Computed values

PBE0 gives Zr on Si's site next to a vacancy of Si in α-quartz SiO2 [P3221] (remark: Zr_Si–v_Si(-4) can rearrange into a lower defect; Zr_Si–v_Si(-4) has rearranged away from the named sites; Zr_Si–v_Si(-4) may not be converged; Zr_Si–v_Si can rearrange into a lower defect; v_Si(-4) may not be converged) a binding energy (Zr_Si^{×} + V_Si′′′′ -> (Zr_Si–V_Si)′′′′, positive = bound) of 1.48 eV. DFT-r2SCAN predicts that a neutral vacancy on the O sublattice (V_O) in La2Si2O7 [P1] (site 1a at 0.32 0.82 0.27, O-rich) has a formation energy E_f of 6.09 eV. DFT-r2SCAN gives the MoNi3(001) surface [Pmmn] (outermost layer 2 Ni, subsurface MoNi) a work function φ of 4.88 eV. DD-RSH-CAM gives Se on the F site (Se_F) in 4M-YSeF (site 2e at 0.55 0.25 0.04) a (+/-) charge transition level above the VBM of 1.84 eV and a (+/-) charge transition level below the CBM of 1.87 eV. r2SCAN+rVV10 with HSE06 band edges predicts that a vacancy on the S sublattice (V_S) in Zr2SeS3 [C2/m] (site 4i at 0.37 0 0.05) (remark: further charges may be stable) has a (2+/+) charge transition level above the VBM of 1.29 eV, a (2+/+) charge transition level below the CBM of 0.05 eV, a (+/0) charge transition level above the VBM of 1.33 eV and a (+/0) charge transition level below the CBM of 0.01 eV. DFT-r2SCAN gives the Bi6WO12(11-20) surface [R-3] (outermost layer Bi, subsurface O and BiO) a surface energy of 0.27 J/m^2. r2SCAN+rVV10 with HSE06 band edges gives C substituting for P (C_P) in CdIn4P4Se [R3m] (site 3a at 0 0 0.25, in the growth that favours it most) a formation energy (EF = Eg/2) of 2.18 eV. r2SCAN+rVV10 with HSE06 band edges predicts that vanadium substituting for Ge in Ge2SeS [Pmc2_1] (site 2b at 0.5 0.36 0.25) (remark: further charges may be stable) has a number of unpaired electrons in the +1 charge state of 2, a number of unpaired electrons in the 0 charge state of 3 and a number of unpaired electrons in the -2 charge state of 3. DFT-HSE06 predicts that the AgAuF4(001) surface [I4/mcm] (outermost layer half a layer of Ag, subsurface 2 F, from the bulk band edges) has an ionization potential of 6.75 eV. r2SCAN with HSE06 band edges predicts that a vacancy on the Zn sublattice (V_Zn) in ilmenite-type ZnGeO3 (in the growth that favours it most) has a formation energy (EF = Eg/2) of 2.54 eV. DFT-HSE06 gives N on S's site in Ga4SnS7 [Pc] (site 2a at 0.22 0.24 0.93) (remark: further charges may be stable) a (0/-) charge transition level above the VBM of 0.55 eV and a (0/-) charge transition level below the CBM of 2.69 eV. PBE0 predicts that Ti on Hf's site next to Zr on Hf's site in monoclinic HfO2 [P21/c] has a binding energy (Ti_Hf^{•} + Zr_Hf^{×} -> (Ti_Hf–Zr_Hf)^{•}, positive = bound) of -0.01 eV, a binding energy (Ti_Hf^{×} + Zr_Hf^{×} -> (Ti_Hf–Zr_Hf)^{×}, positive = bound) of 0.01 eV, a binding energy (Ti_Hf′ + Zr_Hf^{×} -> (Ti_Hf–Zr_Hf)′, positive = bound) of 0.02 eV and a binding energy (Ti_Hf′′ + Zr_Hf^{×} -> (Ti_Hf–Zr_Hf)′′, positive = bound) of 0.06 eV. r2SCAN with HSE06 band edges gives N on the O site (N_O) in Ge2ON2 [Cmc2_1] (in equilibrium with the phases into which the crystal would decompose) a formation energy at the VBM for charge state 0 of 2.21 eV and a formation energy at the VBM for charge state -1 of 4.38 eV. r2SCAN+rVV10 predicts that AgSeS2O8 [C2/m] has a nearest-neighbour bond length d(S–O) of 1.44 angstrom, a nearest-neighbour bond length d(Se–O) of 2.06 angstrom and a nearest-neighbour bond length d(Ag–O) of 2.49 angstrom. r2SCAN+rVV10 predicts that SbAsSe3 [P21/m] has an exfoliation energy per unit area of 25.9 meV/Å², a layer exfoliation energy (ΔE_exf) of 112 meV per atom and a single-layer ionisation potential of 5.07 eV. DFT-r2SCAN gives the Sn-Mo pair (Sn_In–Mo_In) in cubic In2O3 (remark: at or just beyond a band edge in HSE06) a (2+/+) charge transition level above the VBM of 2.10 eV. DFT-r2SCAN predicts that the ScMgPt2Ga4(102) surface [Amm2] (outermost layer half a layer of Mg, subsurface Sc and, on the other side, outermost layer half a layer of Mg, subsurface Ga) has a mean surface excess energy per unit area of 1.31 J/m^2 and a mean surface stress (fxx + fyy)/2 (tension positive) of 0.5 N/m. r2SCAN+rVV10 with HSE06 band edges predicts that Mn on W's site in 2H-WSe2 [P63/mmc] has a (+/0) charge transition level above the VBM of 0.20 eV, a (+/0) charge transition level below the CBM of 1.30 eV, a (0/-) charge transition level above the VBM of 0.92 eV, a (0/-) charge transition level below the CBM of 0.59 eV, a (-/2-) charge transition level above the VBM of 1.39 eV and a (-/2-) charge transition level below the CBM of 0.12 eV. DFT-HSE06 gives the Sr2MnMoO6(010) surface [P2_1/c] (outermost layer O, subsurface O, from the bulk band edges) an electron affinity (EA) of 3.59 eV. r2SCAN with HSE06 band edges predicts that P substituting for Si (P_Si) in Ca4Al2Si2O11 [C2] (in the growth that favours it most) has a formation energy (EF = Eg/2) of 0.50 eV. DFT-r2SCAN gives the PtP2O7(11-1) surface [P2_1/c] (outermost layer O, subsurface O (out of 3 O), O, P, PO2, O, 2 O (out of 3 O) and O) an azimuthally averaged tensile surface stress of 0.6 N/m. r2SCAN with HSE06 band edges gives an interstitial H atom (H_i) in LaYZn2As2O2 [P4mm] (in the growth that favours it most) a formation energy at the VBM for charge state +1 of 1.19 eV and a formation energy at the VBM for charge state -1 of 2.58 eV. r2SCAN+rVV10 predicts that the (0001) surface of HgCdTeS [R3m] (ending in Te over Hg) has a work function φ of 5.75 eV. r2SCAN with HSE06 band edges predicts that F on the O site (F_O) in SrVO2(SeO3)F [Pbca] (site 8c at 0.05 0.02 0.37, in the growth that favours it most) has a formation energy at the VBM for charge state +1 of -2.01 eV, a formation energy at the VBM for charge state 0 of 0.09 eV and a formation energy at the VBM for charge state -1 of 4.72 eV.